{"formula": "As vacancy with added O near the interface of Al2O3 on cation-terminated In0.5Ga0.5As(001)", "case": "In0.5Ga0.5As side, 2.0 Å from interface 1, i.e. the upper (001) face of In0.5Ga0.5As with cation termination meeting Al2O3", "xc": "DFT (r2SCAN)", "remark": "one site in one model; includes a wider rearrangement of the stack; not checked against measurements", "passivation energy referenced to molecular O2 (negative = exothermic, EF at mid-gap of In0.5Ga0.5As) [eV]": -3.24, "passivation reaction energy (negative if exothermic) from H2O, releasing H2 (Fermi level at mid-gap of In0.5Ga0.5As) [eV]": -0.76}